HfZr$_{4}$Se$_{7}$Te$_{3}$ [P3m1] by rVV10 → G$_{H}$ 19.77 GPa, E$_{VRH}$ 49.27 GPa, elastic stiffness constant C$_{11}$ 86.63 GPa, elastic stiffness constant C$_{12}$ 19.35 GPa, elastic stiffness constant C$_{13}$ 13.25 GPa, elastic stiffness constant C$_{33}$ 43.29 GPa
Mo$_{3}$W [Fm$\bar{3}$m] by PBEsol → G$_{H}$ 131.1 GPa, E$_{VRH}$ 341.8 GPa, mixing enthalpy (reference states: Mo and W, both in space group Im$\bar{3}$m) -3.908 meV/atom, ν$_{H}$ 0.303, longitudinal wave speed c$_{L}$ in a polycrystal 6.049 km s⁻¹, polycrystalline shear wave velocity 3.213 km s⁻¹
MnFe$_{3}$Co [Cmmm] by PET-OMat-S (machine-learned potential) → G$_{H}$ 84.92 GPa, E$_{VRH}$ 217.5 GPa, ν$_{H}$ 0.281, longitudinal wave speed c$_{L}$ in a polycrystal 5.818 km s⁻¹, polycrystalline shear wave velocity 3.214 km s⁻¹, θ$_{D}$ from the mean sound velocity 474.1 K
HfZr$_{4}$Se$_{10}$ [C2/m] by PET-OMat-S+D3(BJ) (machine-learned potential) → G$_{H}$ 29.05 GPa, E$_{VRH}$ 70.52 GPa, ν$_{H}$ 0.214
CrCo$_{4}$Ga$_{3}$ [P4/mmm] by MACE-MPA-0 (machine-learned potential) → G$_{H}$ 68.26 GPa, E$_{VRH}$ 180.7 GPa, elastic stiffness constant C$_{11}$ 210.4 GPa, elastic stiffness constant C$_{12}$ 142.1 GPa, elastic stiffness constant C$_{13}$ 152.9 GPa, elastic stiffness constant C$_{33}$ 217.6 GPa
LiLuS$_{2}$ [I4$_{1}$/amd] by optB88-vdW → G$_{H}$ 44.53 GPa, E$_{VRH}$ 107.3 GPa, elastic stiffness constant C$_{11}$ 167.4 GPa, elastic stiffness constant C$_{12}$ 32.41 GPa, elastic stiffness constant C$_{13}$ 24.22 GPa, elastic stiffness constant C$_{33}$ 81.63 GPa
Fe$_{2}$PtNi [R$\bar{3}$m] by EAM (force field) → G$_{H}$ 42.69 GPa, E$_{VRH}$ 117.5 GPa, elastic stiffness constant C$_{11}$ 258.7 GPa, elastic stiffness constant C$_{12}$ 130.2 GPa, elastic stiffness constant C$_{13}$ 96.60 GPa, elastic stiffness constant C$_{33}$ 267.2 GPa
Mg$_{2}$SeI$_{2}$ [R$\bar{3}$m] by MACE-MPA-0+D3(BJ) (machine-learned potential) → G$_{H}$ 17.08 GPa, E$_{VRH}$ 42.73 GPa, elastic stiffness constant C$_{11}$ 73.35 GPa, elastic stiffness constant C$_{12}$ 21.92 GPa, elastic stiffness constant C$_{13}$ 10.01 GPa, elastic stiffness constant C$_{33}$ 40.93 GPa
CaO2 [Immm] by HISS → G$_{H}$ 49.60 GPa, E$_{VRH}$ 128.4 GPa, ν$_{H}$ 0.294, longitudinal wave speed c$_{L}$ in a polycrystal 7.327 km s⁻¹, polycrystalline shear wave velocity 3.958 km s⁻¹, θ$_{D}$ from the mean sound velocity 565.2 K
Sr$_{2}$In$_{2}$O$_{5}$ [C2/m] by PBEsol → G$_{H}$ 48.96 GPa, E$_{VRH}$ 129.5 GPa, ν$_{H}$ 0.323, longitudinal wave speed c$_{L}$ in a polycrystal 5.537 km s⁻¹, polycrystalline shear wave velocity 2.834 km s⁻¹
Ti5CuNi2 [I4/mmm] by r2SCAN → G$_{H}$ 22.26 GPa, E$_{VRH}$ 63.51 GPa, ν$_{H}$ 0.427, longitudinal wave speed c$_{L}$ in a polycrystal 5.338 km s⁻¹, polycrystalline shear wave velocity 1.908 km s⁻¹, θ$_{D}$ from the mean sound velocity 266.1 K
CsYLuBr7 [Amm2] by r2SCAN → G$_{H}$ 15.05 GPa, E$_{VRH}$ 38.64 GPa, formation energy referenced to the Cmmm phases of CsY$_{2}$Br$_{7}$ and CsLu$_{2}$Br$_{7}$ 0.953 meV/atom, ν$_{H}$ 0.284, longitudinal wave speed c$_{L}$ in a polycrystal 3.345 km s⁻¹, polycrystalline shear wave velocity 1.838 km s⁻¹